Computed values

Task: estimate the DFT (r2SCAN) result for Bi substituting for V in V3S4 [P63/m] (1 in 12).
Answer: cell length c 3.313 angstrom, mean dopant–neighbour distance over the 8 closest atoms 2.842 angstrom and change in average atomic volume 8.700 %

Q: What does rev-vdW-DF2 give for Pb substituting for As in gray As [R-3m] (under +2.4% of biaxial strain in the (0001) plane, 12.5% Pb) (remark: doubtful)?
A: The cell length c is 11.04 angstrom.

Task: estimate the DFT (r2SCAN) result for Ga-site Te in hexagonal InGaO3 [P6_3/mmc] (dopant: Te, 25%).
Answer: cell length c 12.16 angstrom, mean dopant–neighbour distance over the 5 closest atoms 2.224 angstrom and change in average atomic volume 4.745 %

Task: estimate the DFT (r2SCAN) result for In-site Cd in MAX-phase Zr2InN (substituted fraction x = 1/8) (remark: doubtful: the k-mesh, or the interpolation on it, may be too coarse).
Answer: cell length c 14.90 angstrom, mean dopant–neighbour distance over the 12 closest atoms 3.209 angstrom and change in average atomic volume 0.089 %

Q: What does DFT (r2SCAN) give for Y-site Ti in 2H-YCuO2 (substituted fraction x = 1/8) (remark: doubtful: the run may have ended in a false, metastable or unconverged electronic or spin state)?
A: The cell length c is 11.33 angstrom.

Q: What does DFT (r2SCAN) give for Zr2TiNi [P4/mmm] (remark: doubtful)?
A: The cell length c is 7.225 angstrom.

Task: estimate the r2SCAN+D3(BJ) result for LiYB4H16 [P-42m] (remark: doubtful).
Answer: cell length c 5.446 angstrom

Q: What does DFT (r2SCAN) give for O-site S in Li8TaO6 [R-3] (dopant: S, 16.7%)?
A: The cell length c is 16.15 angstrom, the mean dopant–neighbour distance over the 7 closest atoms is 2.372 angstrom and the change in average atomic volume is 15.46 %.

Q: What does DFT (r2SCAN) give for Ti-site Pb (7-fold site) in Ti5Se4 [I4/m] (substituted fraction x = 1/15)?
A: The cell length c is 3.554 angstrom, the mean dopant–neighbour distance over the 7 closest atoms is 2.894 angstrom and the change in average atomic volume is 4.042 %.

Task: estimate the DFT (r2SCAN) result for In-site Cd in Mg5Zn2In [Fmmm] (substituted fraction x = 1/4).
Answer: cell length c 13.02 angstrom, mean dopant–neighbour distance over the 10 closest atoms 3.016 angstrom and change in average atomic volume -0.430 %

Task: estimate the DFT-PBEsol result for PbGe8C [Cm].
Answer: cell length c 16.62 angstrom, crystal density 5.983 g/cm³, average distance from each atom to its closest neighbor 2.356 angstrom and Pb–neighbour distance averaged over the 4 closest atoms 2.650 angstrom

Task: estimate the DFT (r2SCAN) result for Sn-site Zr in Sn6SiO8 [I-4m2] (substituted fraction x = 1/12).
Answer: cell length c 11.38 angstrom, mean dopant–neighbour distance over the 2 closest atoms 1.931 angstrom and change in average atomic volume 3.047 %

Q: What does DFT (r2SCAN) give for Ti-site La in Ti3Ni4 [R-3] (substituted fraction x = 1/12)?
A: The cell length c is 5.037 angstrom, the mean dopant–neighbour distance over the 10 closest atoms is 2.907 angstrom and the change in average atomic volume is 4.645 %.

Q: What does DFT-PBEsol give for Rb-site Na in Rb2KVOF5 [I4mm] (substituted fraction x = 1/6) (remark: doubtful: the cell's symmetry or starting geometry may have kept it from a lower structure)?
A: The cell length c is 8.805 angstrom and the change in average atomic volume is 0.115 %.

Q: What does DFT (r2SCAN) give for Au2CuSn4 [C2/m]?
A: The cell length c is 9.551 angstrom, the crystal density is 9.749 g/cm³, the average distance from each atom to its closest neighbor is 2.710 angstrom and the Au–neighbour distance averaged over the 8 closest atoms is 2.852 angstrom.

Task: estimate the DFT (r2SCAN) result for Ga substituting for Ni (next to 3 Co, 3 Cu and 6 Ni) in CoNiCu2 [P3m1] (25% Ga) (remark: doubtful).
Answer: cell length c 16.41 angstrom